Computed values

At the r2SCAN+rVV10 level, aluminum antimonide (AlSb) (F-43m) (temperature: 600) shows a κ<sub>L</sub> along c at 600 K (r2SCAN-BTE) of 22.90 W/mK. At the DFT-r2SCAN level, lanthanum aluminum oxide (LaAlO<sub>3</sub>) (Imma) (temperature: 600) shows a κ<sub>L</sub> along c at 600 K (r2SCAN-BTE) of 5.90 W/mK. According to DFT-r2SCAN, stishovite (SiO<sub>2</sub>) (P4<sub>2</sub>/mnm) (temperature: 600) has a κ<sub>L</sub> along c at 600 K (r2SCAN-BTE) of 50.95 W/mK. At the DFT-r2SCAN level, actinium tantalum oxide (AcTaO<sub>4</sub>) (P2<sub>1</sub>/c) (temperature: 600) shows a κ<sub>L</sub> along c at 600 K (r2SCAN-BTE) of 1.08 W/mK.